Simulation summary

- amorphous InGaZnO4 quenched at 3 K/ps, Ga atom (bonded to 4 O; 2.71 Å from the defect) at interstitial H (charge -1; as H on metal; nearest metals Ga at 1.6 Å, Zn at 2.0 Å, Ga at 2.7 Å, Ga at 2.8 Å and Zn at 3.0 Å): DFT-r2SCAN (remark: such values missed their lab check; a learned potential made the glass; usually not the lowest form at this charge) quadrupole interaction constant C_Q of the ⁷¹Ga nucleus 19.1 MHz, asymmetry parameter of the nuclear quadrupole interaction 0.04